Calculated properties

According to r²SCAN, BaPtH6 (R-3m, rhombohedral) has a partial charge on hydrogen from Bader analysis of -0.30 e.
At the r²SCAN level, Mg2Rh4H11 (I4/mmm, tetragonal) shows a partial charge on hydrogen from Bader analysis of -0.15 e.
At the r²SCAN level, BaFeH8 (I-4m2, tetragonal) shows a partial charge on hydrogen from Bader analysis of -0.26 e.
According to r²SCAN, NaGdRhH6 (F-43m) has a partial charge on hydrogen from Bader analysis of -0.43 e.